With HSE06, we obtain for a nitrogen monovacancy neighboring hydrogen at an interstitial site in wurtzite gallium nitride (P6₃mc) (net spin 1 μB at charge +1 and 0 μB at charge 0) (remark: one charge is never the lowest (negative U); such values missed their lab check) an energy released on relaxing charge state +1 from the equilibrium geometry of charge state 0 to its own of 1.05 eV, a Huang–Rhys factor S for relaxation in charge state +1 from the geometry of charge state 0 of 36, an effective phonon energy at charge +1, +1/0 configuration coordinate of 26 meV, an energy released on relaxing charge state 0 from the equilibrium geometry of charge state +1 to its own of 1.08 eV, a Huang–Rhys factor S for relaxation in charge state 0 from the geometry of charge state +1 of 33 and an effective phonon energy at charge 0, +1/0 configuration coordinate of 30 meV.
Calculations on Ta-for-Al substitution at the (101̄0) 180° domain wall of wurtzite-structure AlN (the zigzag inversion boundary IDB*, charge +2, one defect per 93 Å² of wall) with r²SCAN on r²SCAN+rVV10 geometries (remark: not checked against measurements; uncorrected for its images' field, which can attract the wall) yield a binding energy between defect and domain wall, Eb > 0 for attraction of 0.106 eV and an abs(E_domain 1 − E_domain 2) of the defect of 0.000 eV.
Calculations on the gas-phase reaction AlH(CH₃)₂ + HCl → AlH(CH₃)Cl + CH₄ with ωB97M-V//ωB97X-D3(BJ) yield a reaction enthalpy ΔHr (298 K) of -169.0 kJ/mol, a ΔG of reaction at 100 °C and 1 bar of -165.6 kJ/mol, a ΔG of reaction at 200 °C and 1 bar of -164.8 kJ/mol, a ΔG of reaction at 300 °C and 1 bar of -163.8 kJ/mol and a ΔG of reaction at 400 °C and 1 bar of -162.6 kJ/mol.
With B3LYP-D4/C-PCM, we obtain for the intermediate in the aqueous cleavage of the Si-H bond of Si(SiH3)3-H (a cluster model of silicon) by HO2⁻ (keeping its O-O bond) (3 further explicit waters, etchant at 1 mol/L, associative path; at this point: adduct) a silicon–hydrogen separation along the bond to the leaving group of 1.577 angstrom, a new Si–O bond length of 1.994 angstrom and an angle between the newly formed bond and the leaving-group bond of 175 deg.